Simulation summary

ReHfTe4 [P3m1]; rev-vdW-DF2; density 8.714 g/cm³; mean distance to the nearest neighbour 2.794 Å; lattice constant a 3.816 Å; lattice constant c 13.22 Å; mean distance from the Hf site to its 6 nearest neighbours 2.867 Å
tetragonal FeIr₃PtNi₃ [No. 115]; PBEsol; net moment 0.4 μB per atom
monoclinic Ag₂CuSn [No. 11]; PBE; density of states within about 0.2 eV of the Fermi level 0.246 states/eV per atom
rhombohedral InAlPBi [No. 160]; PBEsol (remark: without LO-TO splitting); top optical phonon 403 cm⁻¹